r2SCAN gives the (011) facet of orthorhombic TaNiAl intermetallic (space group Amm2) a surface energy per unit area of 2.5 J/m^2. r2SCAN gives the (210) surface of NbMnCo4 (space group F-43m) a surface energy per unit area of 2.7 J/m^2. r2SCAN gives the (211) surface of CsPd4Sb12 (space group Im-3) a surface energy per unit area of 0.5 J/m^2. r2SCAN+rVV10 gives monoclinic AgBSe2 (001) (space group Cc) a surface energy per unit area of 0.4 J/m^2. r2SCAN predicts that the (110) surface of D03 Ta3W (space group Fm-3m) has a surface energy per unit area of 2.8 J/m^2. r2SCAN gives the (110) surface of MnGaAl2 (space group P42/mnm) a surface energy per unit area of 1.5 J/m^2. r2SCAN gives the (112) surface of Ca2MgPd2 (space group Immm) a surface energy per unit area of 0.8 J/m^2. r2SCAN gives the (111) facet of orthorhombic hafnium monosilicide (HfSi) (space group Cmcm) a surface energy per unit area of 1.6 J/m^2.